Simulation summary

| Crystal | Symmetry | Functional | K_0 [GPa] |
|---|---|---|---|
| PdPtTe4 | P2/m, monoclinic | r2SCAN+rVV10 | 59 |